Computed values

Calculations on bis(N,N'-diisopropylacetamidinato)manganese adsorbed on methylated a-SiO2 (SiOCH model) with 2.8 Si-CH3 and 1.4 OH per nm² (simulation cell cross-section 1.45 nm²) with transition-state theory on ωB97M-V//r²SCAN+rVV10 (remark: not checked against measurements; one patch of a glass that a learned potential made; the slab may have a lower form) yield an Arrhenius activation energy for molecular desorption (250 °C) of 1.08 eV, a common logarithm of k_des in s⁻¹ for the molecularly adsorbed species leaving intact at 150 °C of 7.1, a common logarithm of k_des in s⁻¹ for the molecularly adsorbed species leaving intact at 250 °C of 9.6, a common logarithm of k_des in s⁻¹ for the molecularly adsorbed species leaving intact at 350 °C of 11.3 and a common logarithm of k_des in s⁻¹ for the molecularly adsorbed species leaving intact at 450 °C of 12.5.
Calculations on H2O adsorbed on a full inhibitor layer of 1-octanethiol (bound by OctSH + OH* → C8H17S* + H2O; 4.2 per nm²) on a-HfO2 with a surface OH coverage of 6.7 per nm² (simulation cell cross-section 1.19 nm²) with transition-state theory on HSE06-D3(BJ)//r²SCAN+rVV10 (remark: r2SCAN+rVV10 missed its lab check on layers' densities and losses; one patch of a glass that a learned potential made) yield an Arrhenius activation energy for molecular desorption (250 °C) of 0.90 eV, a common logarithm of k_des in s⁻¹ for the molecularly adsorbed species leaving intact at 150 °C of 5.9, a common logarithm of k_des in s⁻¹ for the molecularly adsorbed species leaving intact at 250 °C of 8.0, a common logarithm of k_des in s⁻¹ for the molecularly adsorbed species leaving intact at 350 °C of 9.4 and a common logarithm of k_des in s⁻¹ for the molecularly adsorbed species leaving intact at 450 °C of 10.3.
With transition-state theory on r²SCAN+rVV10, we obtain for Mo(CO)6 adsorbed on a full inhibitor layer of thiophene (bound by thiophene → C4H3S* + ½ H2; 3.9 per nm²), less one molecule per cell, on pristine TiN(100) (simulation cell cross-section 1.78 nm²) (remark: not checked against measurements; with estimated vibrations) an Arrhenius activation energy for molecular desorption (250 °C) of 1.11 eV, a log10 of the frequency factor for molecular desorption in s⁻¹ at 250 °C of 18.9, a common logarithm of k_des in s⁻¹ for the molecularly adsorbed species leaving intact at 150 °C of 5.7, a common logarithm of k_des in s⁻¹ for the molecularly adsorbed species leaving intact at 250 °C of 8.2 and a common logarithm of k_des in s⁻¹ for the molecularly adsorbed species leaving intact at 350 °C of 9.9.
Calculations on tetrakis(dimethylamido)hafnium adsorbed on a full inhibitor layer of imidazole (bound by imidazole → C3H3N2* + ½ H2; 6.1 per nm²) on bare tungsten(110) (simulation cell cross-section 1.48 nm²) with transition-state theory on optB88-vdW//r²SCAN+rVV10 (remark: not checked against measurements; with estimated vibrations) yield an Arrhenius activation energy for molecular desorption (250 °C) of 0.75 eV, a common logarithm of k_des in s⁻¹ for the molecularly adsorbed species leaving intact at 150 °C of 10.2, a common logarithm of k_des in s⁻¹ for the molecularly adsorbed species leaving intact at 250 °C of 11.9 and a common logarithm of k_des in s⁻¹ for the molecularly adsorbed species leaving intact at 350 °C of 13.0.